{"compound": "Hf₃Zr₃Ge₂O₁₆", "space_group": "C2", "method": "PBEsol", "hole effective mass (harmonic mean over directions) [m_e]": 1.918}